DFT results

La6AgSe5 (C2/m, #12) / r2SCAN+rVV10 / (ρλ)_max (worst transport axis): 38.1 ×10⁻¹⁶ Ω m²
MgAgAl4 (C2/m, #12) / r2SCAN meta-GGA / (ρλ)_max (worst transport axis): 9.77 ×10⁻¹⁶ Ω m²
AgMo6Se6 (C2/m, #12) / r2SCAN+rVV10 / (ρλ)_max (worst transport axis): 467 ×10⁻¹⁶ Ω m²
Co4PtGa5 (P4/mmm, #123) / r2SCAN meta-GGA / (ρλ)_max (worst transport axis): 54.0 ×10⁻¹⁶ Ω m²
Pt6CuZn3 (P21/m) / r2SCAN meta-GGA / (ρλ)_max (worst transport axis): 25.4 ×10⁻¹⁶ Ω m²
MgRh4 (I4/m) / r2SCAN meta-GGA / (ρλ)_max (worst transport axis): 13.7 ×10⁻¹⁶ Ω m²
Sc6MgAg5 (Immm, #71) / r2SCAN meta-GGA / (ρλ)_max (worst transport axis): 15.2 ×10⁻¹⁶ Ω m²
ThCr2Si2-type SmCo2Si2 / r2SCAN meta-GGA / (ρλ)_max (worst transport axis): 18.5 ×10⁻¹⁶ Ω m²